Calculated properties

crystal; functional; remark; energy of adsorbed oxygen [eV]
Rh(111), 95 °C, 100 Pa; RPBE; counted from water less hydrogen; 0.67
Pt/Re(0001) under −2% strain at 25 °C and 1 Pa; our DFT code (PBE); counted from water less hydrogen; 1.97
(111) surface of copper at 100 Pa and 400 °C; RPBE; counted from water less hydrogen; 1.04
Cu/Rh(111) under +2% strain at 95 °C and 10000 Pa; RPBE; counted from water less hydrogen; 0.67
Os/Ru/Rh(111), 190 °C, 10000 Pa; our DFT code (PBE); counted from water less hydrogen; -0.13
Pt/Ru(0001) under −2% strain at 250 °C and 10000 Pa; VASP (RPBE); counted from water less hydrogen; 2.01
Pt overlayer on Rh(111) at a temperature of 250 °C and a pressure of 100 Pa; RPBE; counted from water less hydrogen; 2.01
Pt overlayer on Ir/Au(111) (+1% applied strain, 70 °C, 100 Pa); RPBE; counted from water less hydrogen; 1.13
Pd/Pt(111) at +1.5% strain, 140 °C, 100 Pa; RPBE; counted from water less hydrogen; 1.22
(111) surface of iridium at 100 Pa and 250 °C; VASP (RPBE); counted from water less hydrogen; 1.07